wurtzite AlN with 8.33% Y on the cation sublattice, the Y atoms filling neighboring basal planes in turn, variable-cell relaxation to zero stress, Al44Y4N48 supercell, single-domain state
functional: r2SCAN+rVV10
remark: not checked against measurements
elastic stiffness constant C11: 356 GPa
elastic stiffness constant C12: 134 GPa
elastic stiffness constant C13: 115 GPa
elastic stiffness constant C33: 332 GPa
elastic stiffness constant C44: 97 GPa

free-standing monolayer 1T-HfSe2
functional: dielectric-dependent range-separated hybrid r2SCAN
calculated Eg: 2.06 eV

gas-phase abstraction Ru(CH2CHCHCH2)(PhEt) + H → Ru(cyclo[C(CHCH3)CHCHCHCHCH])(CH2CHCHCH2) + H2, PhEt: ethylbenzene
functional: ωB97X-D3(BJ)
ΔS‡(298 K, 1 bar) relative to separated reactants on the doublet surface: -96.0 J/(mol K)
ZPE correction to the doublet barrier height measured from the isolated reactants: -7.2 kJ/mol

cluster of 4 Pt atoms on Pt(111), no reaction with the surface
functional: RPBE
remark: the same calculation in r2SCAN+rVV10 missed its lab check
energy of the heaped or upright form less the flat-lying form: 0.25 eV